Within r²SCAN, monoclinic NiSi31B16P16 [C2, #5] is found to have an E_f of -0.17 eV atom⁻¹.
Within r2SCAN+U, monoclinic Ni4TiGeO8 [Cm, #8] is found to have an E_f of -1.77 eV atom⁻¹.
monoclinic KVOF4 [P21/c, #14] was studied in r²SCAN, where its E_f equals -3.07 eV atom⁻¹.
cubic Er2V2O7 [Fd-3m, #227] was studied in r²SCAN, where its E_f equals -3.29 eV atom⁻¹.
Within r2SCAN+U, rhombohedral SrSiF6 [R-3m, #166] is found to have an E_f of -3.83 eV atom⁻¹.
monoclinic AgCd15O8Te8 [C2, #5] was studied in r²SCAN, where its E_f equals -0.73 eV atom⁻¹.
MgRu2P [Fm-3m] was studied in r²SCAN, where its E_f equals -0.25 eV atom⁻¹.
Within r²SCAN, monoclinic Ho3Co2Ge4 [C2/m, #12] is found to have an E_f of -0.74 eV atom⁻¹.
Within r²SCAN, triclinic V2Mo13 [P-1, #2] is found to have an E_f of -0.07 eV atom⁻¹.
Within r2SCAN+rVV10, rhombohedral Y3AlO6 [R-3, #148] is found to have an E_f of -3.75 eV atom⁻¹.
monoclinic Y5ScN6 [C2/m, #12] was studied in r2SCAN+rVV10, where its E_f equals -2.04 eV atom⁻¹.
Within vdW-DF-cx, rhombohedral YBiTe3 [R3m, #160] is found to have an E_f of -0.81 eV atom⁻¹.